{"formula": "Mn₂Ru₅RhGa₄", "sg": "Cm", "xc": "DFT-PBEsol", "remark": "not the ground state", "near-Fermi-level density of states (DOS, window half-width ≈ 0.4 eV) [states/eV per atom]": 0.608, "spin polarisation of the electronic states near the Fermi level [%]": 23.29, "maximum spin magnetic moment on a single atom [μ_B]": 2.766}